Formula	Symmetry	System	Theory	Ionization potential (IP) [eV]
monoclinic BeSeTe₃Zn₃ (010) surface	Cm, #8	10.3 Å slab	PBEsol+D3(BJ)	5.35